Calculated properties

Crystal  Space group  Case  Method  Remark  Surface energy [J/m²]
(110)-oriented Cu8As surface  No. 139  10.8 Å slab  SCAN+rVV10  doubtful: it includes the strain energy of another functional's geometry  2.00
Cr2GaC (chromium gallium carbide)  No. 160  (11-20) slab, 7.1 Å slab  r²SCAN  doubtful: it includes the strain energy of another functional's geometry  1.90
BiVO4 (bismuth vanadium tetraoxide)  No. 5  (100) slab, 12.6 Å slab  MS2  doubtful: it includes the strain energy of another functional's geometry  0.45
CoNiAs  P-62m  (10-10) surface, 5.2 Å film  HSE  doubtful: it includes the strain energy of another functional's geometry  1.67
(10-10)-oriented Ti2Cu3Si surface  No. 194  4.2 Å slab  GGA-PBEsol  -  2.15
(010)-oriented Bi2S2Se surface  No. 71  5.5 Å slab  LDA  doubtful: it includes the strain energy of another functional's geometry  0.22
(101)-oriented Ti4CoSn surface  No. 124  4.0 Å slab  GGA-PBEsol  -  1.71
(100)-oriented Ta4MoVC6 surface  No. 12  9.3 Å slab  GGA-PBEsol  -  3.57
(100)-oriented NiCu2Si surface  No. 119  3.6 Å slab  GGA-PBEsol  -  1.70
(110)-oriented Hf2ZrCoCu2Al3 surface  No. 38  7.5 Å slab  WC  doubtful: it includes the strain energy of another functional's geometry  2.58
Rh4Pt5Zn  P4/mmm  (101) surface, 5.4 Å film  HSE  doubtful: it includes the strain energy of another functional's geometry  2.01
YbAu2  I4/mmm  (110) surface, 5.2 Å film  PET-OMat-S (machine-learned potential)  -  0.83
(110)-oriented V3W surface  No. 225  10.6 Å slab  HSE  doubtful: it includes the strain energy of another functional's geometry  2.92
(110)-oriented TiFe2Al surface  No. 225  4.1 Å slab  EAM (force field)  -  1.50
(10-11)-oriented Zr6Mn7 surface  No. 166  12.5 Å slab  HSE  doubtful: it includes the strain energy of another functional's geometry  2.22
(100)-oriented MgPtGa3 surface  No. 107  7.6 Å slab  r²SCAN  -  0.94